Simulation summary

Within r²SCAN+rVV10, Ge₄S₉ (Pca2₁) is found to have a volume per atom of 25.8 Å3/atom.